Formula, Space group, System, Theory, Remark, Result
gas-phase DEA channel AlCl2(PH3) + e⁻ → AlCl2⁻ + PH3, -, -, PBE0-D3(BJ)//ωB97X-D3(BJ), not checked against measurements, thermochemical threshold Eth(0 K) -1.61 eV
hydroxylated m-HfO2(-111) slab with 2.3 singly coordinated and 2.3 bridge-bonded OH groups per nm² of surface, -, "Si atom (in ClSi; bonded to Cl, and to 2 O of the surface) of reacted SiCl2 (split into ClSi (on Hf and O) and Cl (on Hf)), coverage 0.76 per nm²", HSE06 ΔSCF on r2SCAN+rVV10 geometries, not checked against measurements; other products may be lower, silicon 2p3/2 core-electron binding energy shift (ΔCEBE) from Si bonded to 2 Cl in gaseous SiCl2 -2.64 eV
wz-Ga0.75Sc0.25N with a cation-site In concentration of 4.17%, -, "stress-free, one quasi-random Ga34Sc12In2N48 cell", HSE06, not checked against measurements, electromechanical coupling factor kt² 6.8 %
CuAl2, I4/mcm, "antisite mixing between the sublattices, long-range order parameter 0.89, where 1 is ordered and 0 random, atoms at rest, averaged over directions", LDA + Kubo-Greenwood on PBEsol geometries, not checked against measurements, ρ_res 7.0 uOhm cm
pristine Ru(0001), -, "reaction Ru(dmbd)(CO)3 → C9H9O3Ru* + H* (by C-H scission; Ru(dmbd)(CO)3 = tricarbonyl(2,3-dimethylbutadiene)ruthenium) at a full inhibitor layer of 3-hexyne (bound by hexyne → C6H9* + ½ H2; 3.2 per nm²), less one molecule per cell,, 1.57 nm² cell, gas at 10 Pa", transition-state theory on rev-vdW-DF2//r2SCAN+rVV10, not checked against measurements; with estimated vibrations, Arrhenius activation energy referenced to the adsorbed state at 250 °C 1.37 eV; log10(k/s⁻¹) from the adsorbed state at 250 °C -1.5; log10 of the reaction probability per impingement at T = 250 °C -16.6
CH2NH2* → CH2* + NH2* on the Mo/N-terminated β-Mo2N(001) surface, -, -, optB88-vdW//rev-vdW-DF2, the same calculation in rev-vdW-DF2 missed its lab check; the program warned about an electronic state, forward activation barrier from the adsorbed reactant 1.20 eV
unsupported (101) nanosheet comprising 8 cationic layers of orthorhombic Pca21-ZrO2, -, "polar axis c, with 2 × (F⁻ added on the positive face and O replaced by F on the negative face) per 37 Å² cell", r2SCAN+rVV10, not checked against measurements, "deviation of the cation interplanar spacing d_7,8 from its bulk value (planes indexed from the surface with positive polarization charge) -7.7 %"
"dehydrated surface of amorphous SiO2 bearing strained, exposed Si centers and 1.4 free OH groups per square nanometer", -, "reaction [C4H9S]* + Hf(NMe2)4 → NMe2* + [C4H9S]Hf(NMe2)3 (Hf(NMe2)4 = tetrakis(dimethylamido)hafnium) at a full inhibitor layer of butanethiol (bound by BuSH → C4H9S* + H*; 0.7 per nm²), 1.45 nm² cell", HSE06-D3(BJ)//r2SCAN+rVV10, not checked against measurements; one patch of a glass that a learned potential made; the separated products may be too high; the slab has a lower form, energy of the separated products relative to the separated reactants -0.21 eV
PtAl, P213, "freestanding 2.93 nm (100) film, 24 atomic layers, both faces Al/Pt-terminated and cut 0.92 Å above the next Al/Pt layer, 300 K, current along the more conductive in-plane <100> axis, by projection on atomic spheres", r2SCAN, -, "G_layer/G_total (ballistic, layer 1 from the top, Al/Pt) 6.7 %; G_layer/G_total (ballistic, layer 2 from the top, Al/Pt) 6.8 %; G_layer/G_total (ballistic, layer 3 from the top, Al/Pt) 3.6 %; G_layer/G_total (ballistic, layer 4 from the top, Al/Pt) 4.3 %; G_layer/G_total (ballistic, layer 5 from the top, Al/Pt) 3.1 %; G_layer/G_total (ballistic, layer 6 from the top, Al/Pt) 3.2 %"
gaseous Hf(NMe2)(OiPr)3, -, -, PBE0-D3(BJ), -, "Hf-N bond distance, center to ligand 2.031 Å; Hf-O bond distance, center to ligand 1.929 Å; intrinsic atomic orbital partial charge on the central hafnium 1.50 e; q(Hf) of the central atom from Bader analysis 2.61 e"
"RuAl/Hf0.5Zr0.5O2/RuAl capacitor (polar Pca2_1 (001) film, (110) electrodes, short-circuited)", -, "8 cation planes thick, ordered alloy, CsCl-type RuAl strained to fit the film, abrupt single-domain model, polarization counted from cubic fluorite, polarized from bottom to top, with one O moved from the film's outermost layer into the electrode at the bottom interface, one per 79 Å², neutral cell", r2SCAN+rVV10, not checked against measurements, defect-induced Bader electron gain of the bottom electrode's own atoms -0.58; defect-induced Bader electron gain of the top electrode's own atoms 0.21; Bader charge of the moved O -1.42 e; depth of the moved O past the electrode's first metal plane 0.88 Å
amorphous InGaZnO_x (In/Ga/Zn molar ratio 1/1/2), -, "Ga atom (neighbours O at 1.83, 1.84, 1.87 and 1.95 Å; nearest metal Zn at 2.81 Å; 4.54 Å from the defect) at an O vacancy (charge +1; the missing O was bonded to 1 In, 1 Ga and 2 Zn; nearest metals Ga at 1.9 Å, Zn at 1.9 Å, In at 2.1 Å, Zn at 2.4 Å and In at 3.3 Å)", LAK on r2SCAN geometries, not checked against measurements; a learned potential made the glass; it may ionize in a larger cell; the isotropic part lacks core polarization; this form is never the stable one in HSE06, A_iso(⁶⁹Ga) 107 MHz; ⁶⁹Ga hyperfine tensor principal component with the smallest absolute value 104 MHz; principal ⁶⁹Ga hyperfine coupling constant of intermediate magnitude 104 MHz; ⁶⁹Ga hyperfine principal value (largest in magnitude) 113 MHz
InGaZnO4, P2/m, "Os_Ga, Ga and Zn ordered in rows, charge +3, spin 1, about Cs symmetry, nucleus: O with 1 Os at 1.76 Å and 2 Zn at 2.15 Å, 1.76 Å from the atom with the most spin", HSE06, -, a_iso(¹⁷O) -7.26 MHz; ¹⁷O dipolar hyperfine coupling T (A∥ = a_iso + 2T) -15.2 MHz; CQ(¹⁷O) 6.27 MHz; η 0.63; net unpaired spin inside the atomic Voronoi polyhedron 0.156 electrons; integrated s spin density inside the atomic PAW sphere 0.002 electrons
reaction Rh(acac)3* + H* → Rh(acac)2* + Hacac* on Rh(111) precovered with 7.6 H per nm², -, "1.57 nm² cell, Hacac: acetylacetone (enol), acac: acetylacetonate", RPBE//rev-vdW-DF2, "the barrier may be too high, as the path starts above the reactants' lowest state; DFT didn't follow the whole path", activation energy relative to the separately adsorbed reactants 1.69 eV
corundum (Al2O3), -, "V_Al, charge 0, spin 3/2, about C3 symmetry, nucleus: O with 3 Al at 1.76 to 1.86 Å, 2.81 Å from the atom with the most spin, mean of 3 alike", PBEsol on HSE06 geometries, the ground state is unsure, a_iso(¹⁷O) -1.74 MHz; ¹⁷O dipolar hyperfine coupling T (A∥ = a_iso + 2T) -5.51 MHz; CQ(¹⁷O) 1.28 MHz; net unpaired spin inside the atomic Voronoi polyhedron 0.109 electrons
free pair of neutral vanadium and indium atoms, -, lowest electronic state found, scalar-relativistic r2SCAN, -, ε_HOMO(R = 2 Å) -3.59 eV; ε_HOMO(R = 2.2 Å) -3.44 eV; ε_HOMO(R = 2.4 Å) -3.35 eV
amorphous In-Ga-Zn oxide (In:Ga:Zn = 2:1:3), -, "In atom (with a share of the trapped electrons; neighbours O at 2.09, 2.16, 2.29 and 2.58 Å; nearest metal In at 2.76 Å; 2.74 Å from the defect) at an O vacancy holding one H (charge -1; as H on metal; the missing O was bonded to 1 In and 2 Zn; nearest metals Zn at 1.9 Å, Zn at 2.2 Å, In at 2.4 Å, In at 2.8 Å and Zn at 3.1 Å)", r2SCAN ΔSCF, "not checked against measurements; a learned potential made the glass; it may ionize in a larger cell; metals trap two of the electrons, and in HSE06 such forms are almost never as stable as charge +1; without the cell's charged background, about 0.2 eV higher per unit of positive charge", In 3d XPS binding energy shift vs. the mean over In atoms in the defect-free film -0.27 eV
2H-AlN, -, "Ni_i, neutral", HSE06, -, radial distance R of the 3 nearest N atoms from Ni 1.94 Å; k_stretch(Ni–N) for the 3 nearest N atoms 9.0 eV/Å²; radial distance R of the 3 nearest Al atoms from Ni 2.17 Å; k_stretch(Ni–Al) for the 3 nearest Al atoms 8.4 eV/Å²; nickel–aluminum separation for the 4th to 6th closest neighbouring aluminum atoms 2.38 Å; Ni–Al stretching force constant for the 4th to 6th nearest Al atoms 3.5 eV/Å²
formation of Ru(OH)ClF4 from RuOF4 and HCl via gas-phase addition, -, -, r2SCAN-D4//ωB97X-D3(BJ), not checked against measurements; spin-contaminated, H(TS) − H(separated reactants) at 298 K on the triplet (S = 1) surface 75.1 kJ mol⁻¹
amorphous InGaZnO_x (In/Ga/Zn molar ratio 2/2/1), -, "O atom (bonded to 2 In and 1 Ga at 1.94 to 2.14 Å), defect-free, quenched sample 4", r2SCAN with semicore states, such values missed their lab check; a learned potential made the glass, ¹⁷O quadrupole coupling C_Q (eQV_zz/h) 4.81 MHz
polar o-ZrO2 with 6.25% of the cations replaced by Y and 1.56% of the O sites left vacant as compensation, -, "(001) film at -3% biaxial strain, one quasi-random Zr30Y2O63 cell, uniform polarization reversal with oxygen crossing the cation planes, through Pbcm", PBEsol, the same calculation in r2SCAN+rVV10 missed its lab check; real films switch at far lower fields, "intrinsic coercive field from max. dE/dP along the path, forward switching 16.2 MV/cm; intrinsic Ec from the steepest slope of the path (backward) 15.0 MV/cm"
interstitial H near the interface of SiO2 on the polar faces of GaN, -, "2.4 Å into the amorphous SiO2 from interface 2, the N face, (000-1), of GaN against SiO2, bonded to 1 O at charge +1, bonded to 1 Ga at charge -1", HISS, one site in one model; shallow levels aren't counted; its depth differs with its charge, energetically favoured charge state with EF at the top of the GaN valence band 1 e; equilibrium charge state with EF at the conduction band edge of GaN -1 e
W(CF3)F4 + F channel of gas-phase W(CF3)F5 dissociation, -, -, r2SCAN-D4//ωB97X-D3(BJ), not checked against measurements, ΔE_diss(0 K) 4.75 eV
the reaction TiCpNCl2* → TiCpNCl* + Cl* on N/Ti-terminated TiN(100), -, -, optB88-vdW//rev-vdW-DF2, the same calculation in rev-vdW-DF2 missed its lab check, forward activation barrier from the adsorbed reactant 0.54 eV